Computed values

At the LDA level, the (11-20) facet of Ga2GeTe [R3m] (8.3 Å thick layer) shows an electron affinity of 4.34 eV.